First-principles data

[MACE-MPA-0+D3(BJ) (machine-learned potential)] TiSn4S7Se3 (#156): formation enthalpy = -0.6 eV/atom
[r²SCAN+D3(BJ)] Hf2TaSe3Te3 (#8), neutral antisite Ta on the Hf sublattice (next to 2 Se and 4 Te), simulation box of 27 atoms: mean outward relaxation of the nearest neighbours around the defect = -0.042 Å, maximum displacement of a host atom from its unrelaxed position = 0.214 Å
[LAK] Pd3AuSn2Sb6 (R-3), neutral Pd interstitial, 24-atom cell: density of states within about 0.4 eV of the Fermi energy = 0.380 states/eV per atom
[DFT (PBEsol)] Cd4FeOSe4(1 0 0) surface (#82), 13.6 Å thick: electron work function = 4.8 eV
[DFT (PBEsol)] PbCd2STe2 (#156): volume = 34 Å³ per atom
[optB88-vdW] NaSbSeS (#10): computed bandgap energy = 0.8 eV
[DFT (PBEsol)] Na4GaI5(1 1 0) surface (#12), 8.6 Å thick: computed Eg^dir = 2.948 eV
[PBEsol+DMFT] MnFe4B2P (#69): largest screened d-shell local moment in the paramagnetic phase = 1.615 μ_B, maximum instantaneous local moment of a d shell = 2.405 μ_B
[DFT (PBEsol)] Al2SnO5 (#63), Ga on the Sn site, on 1 of 6 sublattice sites: total spin magnetic moment of the cell = 1 μ_B, maximum local spin moment = 0.182 μ_B
[hybrid DFT (HSE06)] potassium dichloroiodate(0 0 1) surface (#15), 4.3 Å thick: computed bandgap energy = 3.8 eV
[DFT (r2SCAN)] CaCu2In(0 0 1) surface (#51), 14.3 Å thick: electron work function = 3.5 eV
[DFT (PBEsol)] BaPdCuSb2 (#129), neutral interstitial C atom, relative to the pure elements, supercell of 30 atoms: formation energy E_f = 2.9 eV